Simulation summary

Task: estimate the PBEsol ΔSCF on r2SCAN+rVV10 geometries result for a surface Ga atom (bonded to 3 O, and to W of the adsorbate; 1.8 Å below the adsorbate-free surface's top heavy atom) beside intact adsorbed W(CO)6 on bare a-InGaZnO₄ (surface coverage 0.86 nm⁻²) (remark: its lab check passed, but had no case like this; one small patch, and a learned potential made the glass; a bond of the surface opens).
Answer: Ga 2p3/2 relative binding energy (substrate line set to zero) 0.03 eV